First-principles data

Compound, Space group, Case, Theory, Electronic density of states near the Fermi level (within about 0.4 eV) [states/eV per atom]
V6WMo, Amm2, "Ta substituting for Mo, 1 in 4", HSE06, 0.913